formula  space group  case  functional  result
TiVO4  I-4m2  (100) surface, 7.5 Å film  PBE  electronic DOS in a window of about ±0.2 eV centered on the Fermi energy 0.351 states/eV per atom; spin polarisation near the Fermi level 74.88 %; max. atomic spin moment ms 1.044 μ_B
L10 NiMn  P4/mmm  (110) surface, 8.2 Å film  PBE  electronic DOS in a window of about ±0.2 eV centered on the Fermi energy 0.676 states/eV per atom; spin polarisation near the Fermi level -37.89 %; max. atomic spin moment ms 3.755 μ_B
bcc tantalum metal(110)  -  slab thickness = 16.4 Å  PW91  electronic DOS in a window of about ±0.2 eV centered on the Fermi energy 1.322 states/eV per atom
GeNiPtSi(110)  P4mm, no. 99  slab thickness = 7.1 Å  revPBE  electronic DOS in a window of about ±0.2 eV centered on the Fermi energy 0.349 states/eV per atom
Al5Mg  -  slab model of the (010) surface, slab thickness ca. 7 Å, Miller indices {110} in the underlying cubic lattice, Si substitution at the outermost Al positions  LDA  electronic DOS in a window of about ±0.2 eV centered on the Fermi energy 0.348 states/eV per atom
C2HfSi  -  slab model of the (11-20) surface, film thickness ~10 Å, plane indexed on the ordered lattice, Ta replacing the outermost Hf atoms  r2SCAN  electronic DOS in a window of about ±0.2 eV centered on the Fermi energy 0.194 states/eV per atom
AlCu  P-6m2  (11-20) surface, 5.6 Å film  PBEsol  electronic DOS in a window of about ±0.2 eV centered on the Fermi energy 0.422 states/eV per atom
CoFe2Ni3(100)  C2, no. 5  slab thickness = 8.1 Å  PBE  electronic DOS in a window of about ±0.2 eV centered on the Fermi energy 1.030 states/eV per atom; spin polarisation near the Fermi level -72.51 %; max. atomic spin moment ms 2.831 μ_B
AlCuNi2(110)  Pmm2, no. 25  slab thickness = 4.2 Å  PBEsol  electronic DOS in a window of about ±0.2 eV centered on the Fermi energy 0.717 states/eV per atom
calcium acetylide (CaC2)  Cmcm, no. 63  -  LDA  electronic DOS in a window of about ±0.2 eV centered on the Fermi energy 0.190 states/eV per atom
CoPd  -  slab model of the (001) surface, slab thickness ca. 9 Å, Miller indices {311} in the underlying cubic lattice, Rh substitution at the outermost Pd positions  PBE  electronic DOS in a window of about ±0.2 eV centered on the Fermi energy 1.221 states/eV per atom; spin polarisation near the Fermi level -55.55 %; max. atomic spin moment ms 1.986 μ_B
Al4CoRu(11-20)  R-3m, no. 166  slab thickness = 6.1 Å  PBE  electronic DOS in a window of about ±0.2 eV centered on the Fermi energy 0.518 states/eV per atom